Rb2AgCl7 (space group I4/mmm) / GGA-PBEsol / formation energy: -1.0 eV atom⁻¹
Hf2PtSe3STe2 (space group Cm) / r2SCAN+D3(BJ) / orientationally averaged effective hole mass (harmonic average): 0.279 m_e / alloy formation enthalpy from the Cm parent compounds Hf2PtSe4Te2 and Hf2PtS4Te2: 11.32 meV per atom
Zr-Au-Ga compound ZrAuGa (space group F-43m) / PET-OMat-S (machine-learned potential) (remark: without LO-TO splitting) / highest-frequency Γ mode without LO–TO splitting: 188 cm-1
Cu2InAlTeSe3 (space group P1) / MACE-MPA-0+D3(BJ) (machine-learned potential) (remark: without LO-TO splitting) / highest-frequency Γ mode without LO–TO splitting: 327 cm-1